Simulation summary

Cd3ZnS4 (Pmn21)
functional: r2SCAN+rVV10
compression modulus: 67 GPa